Computed values

r2SCAN meta-GGA run on Li₂SrTa₂O₇ in No. 63 finished: average vibrational frequency of the lithium atoms = 341 1/cm, average vibrational frequency of the strontium atoms = 137 1/cm, average vibrational frequency of the tantalum atoms = 182 1/cm, average vibrational frequency of the oxygen atoms = 427 1/cm
r2SCAN+rVV10 run on Rb2SiAs2 in Ibam finished: average vibrational frequency of the rubidium atoms = 72 1/cm, average vibrational frequency of the silicon atoms = 328 1/cm, average vibrational frequency of the arsenic atoms = 140 1/cm